{"compound": "bare Ru(0001)", "system": "reaction [C4H9S]* + MoCl5 → Cl* + [C4H9S]MoCl4 at a full inhibitor layer of butanethiol (bound by BuSH → C4H9S* + ½ H2; 5.7 per nm²), less one molecule per cell,, 1.57 nm² cell", "method": "optB88-vdW//r2SCAN+rVV10", "remark": "not checked against measurements; from a constrained structure, not a true saddle; the top may be a constrained point on the way into the layer", "saddle-point energy relative to the isolated reactants [eV]": -1.45}
{"compound": "clean TiN(100)", "system": "reaction [C5HF6O2]* + Ru(tmm)(CO)3 → [C5HF6O2]Ru(tmm)(CO)2* + CO (Ru(tmm)(CO)3 = tricarbonyl(trimethylenemethane)ruthenium) at a full inhibitor layer of hexafluoroacetylacetone (enol) (bound by Hhfac → C5HO2F6* + ½ H2; 2.8 per nm²), 1.78 nm² of surface per supercell", "method": "rev-vdW-DF2//r2SCAN+rVV10", "remark": "not checked against measurements; from a constrained structure, not a true saddle", "saddle-point energy relative to the isolated reactants [eV]": 5.80}